Computed values

[r2SCAN] orthorhombic LaSi2P6 (Cmc21), (130)-oriented surface, terminated by P (out of LaSiP2), with P, 3 P, LaSiP (out of LaSiP2) and LaSiP beneath, from the bulk band edges: conduction band minimum below the vacuum level = 3.96 eV
[r2SCAN] B2AsP (I-42d), (110) surface, ending in B2AsP over B2AsP, from the bulk band edges: conduction band minimum below the vacuum level = 4.08 eV